First-principles data

tetragonal protactinium neptunium oxide PaNpO6 (space group #139) by r2SCAN meta-GGA -> formation enthalpy -3.1 eV per atom